r²SCAN+U+rVV10 predicts that FeCsI3 (#15) has a volume of 38.6 Å³ per atom. r²SCAN+rVV10 predicts that PdY6Br10 (#2) has an RMS atomic displacement (Y, a axis, 298 K) of 0.111 Å, an rms displacement u_rms of Y along [010] at T = 298 K of 0.110 Å, an rms displacement of Y along c at 298 K of 0.109 Å, an RMS atomic displacement (Pd, a axis, 298 K) of 0.096 Å, an rms displacement u_rms of Pd along [010] at T = 298 K of 0.091 Å and an rms displacement of Pd along c at 298 K of 0.092 Å. r²SCAN+rVV10 predicts that Zn2Ba3P4 (#12) (at 600 K) has a median MFP of heat-carrying phonons of 16 nm, a median vg of heat-carrying phonons of 2.3 km s⁻¹ and a median lifetime of the phonons responsible for heat conduction of 6.2 ps. DFT (r2SCAN) predicts that Be3ZnTe4 (#215) (at 300 K) has a lattice thermal conductivity (kL) of 24 W/m-K, a phonon thermal conductivity of the isotopically pure crystal of 28 W/m-K, a lattice thermal conductivity κL for 100 nm grains of 9.9 W/m-K, a phonon thermal diffusivity Dph of 16 mm²/s, a CV per unit volume of 1.50 MJ/(m³ K) and a heat-capacity-weighted relative anharmonic linewidth (% of phonon frequency) of 0.46. r²SCAN and r²SCAN+rVV10 gives Bi2Sr4O (#11) a high-frequency dielectric constant ε∞ of 8.96, an ionic contribution to the dielectric constant of 9.71, an optical refractive index of 2.99, an optical birefringence of 0.161, a reflectance R (hν < Eg) of 0.249 and an αe of 41.1 Å³ per formula unit. DFT (r2SCAN) predicts that LiNbO3-type magnesium titanium trioxide has a Mg root mean square displacement (1D RMSD) at 0 K of 0.049 Å, a Ti root mean square displacement (1D RMSD) at 0 K of 0.037 Å and an O root mean square displacement (1D RMSD) at 0 K of 0.053 Å. r²SCAN with spin–orbit coupling gives chalcopyrite ZnSnP2 (I-42d) an undoped a-axis Seebeck coefficient at 900 K of -270 μV/K and a thermopower S (undoped, c direction, 900 K) of -229 μV/K. r²SCAN and r²SCAN+rVV10 gives zirconium(IV) selenide (#186) a largest linear electro-optic coefficient of 3.75 pm/V, a maximum electro-optic figure of merit n³r of 57.2 pm/V and a largest n³r divided by the dielectric constant along the field of 8.19 pm/V.